Simulation summary

ordered TiNiGe$_{0.5}$Si$_{0.5}$ (P$\bar{4}$m2) by DFT-r2SCAN -> heat of formation -0.78 eV atom⁻¹
Ge1 Hf1 O6 Sr2 (I4/m) by DFT-r2SCAN -> heat of formation -3.09 eV atom⁻¹
Mo9H11 (R-3m) by DFT-r2SCAN -> heat of formation 0.01 eV atom⁻¹
Na1 O2 Rh1 (R$\bar{3}$m) by DFT-PBE -> heat of formation -1.12 eV atom⁻¹
As1 Mn2 O5 (C2/c) by r2SCAN+U -> heat of formation -1.81 eV atom⁻¹
LuGaO3 (R3c) by DFT-r2SCAN -> heat of formation -2.92 eV atom⁻¹
As1 Te1 Th1 (I4/mmm) by r2SCAN+rVV10 -> heat of formation -1.38 eV atom⁻¹
Cr1 Hf1 Si1 (Pnma) by DFT-r2SCAN -> heat of formation -0.60 eV atom⁻¹
Br1 Hf2 O6 Ta1 (Cmcm) by r2SCAN+rVV10 -> heat of formation -3.24 eV atom⁻¹
Ba1 O3 Re1 (P6$_{3}$/mmc) by DFT-r2SCAN -> heat of formation -2.31 eV atom⁻¹
O8 W3 Zn2 (R3m) by DFT-r2SCAN -> heat of formation -1.87 eV atom⁻¹
Ni1 Si1 Zn1 (F$\bar{4}$3m) by DFT-r2SCAN -> heat of formation -0.21 eV atom⁻¹
strontium selenite (P2$_{1}$/m) by DFT-PBE -> heat of formation -1.89 eV atom⁻¹ [lab value: SrSeO3 (phase not stated): formation enthalpy -1051.8 kJ/mol (298.15 K, reaction calorimetry)]
KV3O6 (C2/c) by r2SCAN+U -> heat of formation -2.42 eV atom⁻¹
Cd1 O6 Pt3 (Cmmm) by DFT-r2SCAN -> heat of formation -0.84 eV atom⁻¹
Cu1 Lu2 Nb1 O6 (Pnnm) by DFT-r2SCAN -> heat of formation -3.02 eV atom⁻¹
Mn3O4 (R-3m) by r2SCAN+U -> heat of formation -1.96 eV atom⁻¹ [lab value: Mn3O4 (I41/amd): formation enthalpy -1387 kJ/mol (298 K)]
Ba1 P2 Si1 (I$\bar{4}$2d) by r2SCAN+rVV10 -> heat of formation -0.86 eV atom⁻¹
K8Ni2Se2Cl7 (I4/mmm) by DFT-PBE -> heat of formation -1.55 eV atom⁻¹
potassium hypomanganate (Pmn2$_{1}$) by DFT-PBE -> heat of formation -1.70 eV atom⁻¹
F2 O4 Sb1 Ta1 (Ima2) by DFT-r2SCAN -> heat of formation -2.46 eV atom⁻¹
ScUO4 (I41/amd) by DFT-r2SCAN -> heat of formation -3.64 eV atom⁻¹
LiSbS2 (Pnma) by DFT-PBE -> heat of formation -0.70 eV atom⁻¹
Be7 P2 Se4 (P$\bar{4}$m2) by DFT-r2SCAN -> heat of formation -0.70 eV atom⁻¹
Sr4Hg3Tl (P4/mmm) by DFT-r2SCAN -> heat of formation -0.56 eV atom⁻¹
La2MgZrO6 (P21/c) by DFT-PBE -> heat of formation -3.29 eV atom⁻¹
Ba6 Ga5 Si2 Zn5 (P$\bar{6}$m2) by DFT-r2SCAN -> heat of formation -0.44 eV atom⁻¹
Cr1 Li2 O4 Ti1 (Imma) by DFT-r2SCAN -> heat of formation -2.62 eV atom⁻¹
LaIr4B (P6/mmm), no spin by DFT-r2SCAN -> heat of formation -0.54 eV atom⁻¹
Cl4 K3 Mg2 P1 (R$\bar{3}$m) by r2SCAN+rVV10 -> heat of formation -1.87 eV atom⁻¹
Pa1 Se3 Tl1 (Pnma) by r2SCAN+rVV10 -> heat of formation -1.19 eV atom⁻¹
La2ThPt3Ge3 (Amm2) by DFT-r2SCAN -> heat of formation -1.18 eV atom⁻¹